When vacancy-mediated migration of tantalum in TiSi$_{2}$ [#63] (Ti-site substitution plus Ti vacancy, a < c < b cell convention) is calculated with RPBE on r2SCAN geometries (remark: not checked against measurements), the solute–vacancy binding enthalpy at 0 K (positive when the pair is bound) is 0.16 eV.
We ran DFT-r2SCAN on vacancy-mediated migration of rhenium in Ti$_{3}$SiC$_{2}$ [#194] (on the Si sublattice, in a pair with one Si vacancy) (remark: not checked against measurements) and found that its solute–vacancy binding enthalpy at 0 K (positive when the pair is bound) is -0.01 eV.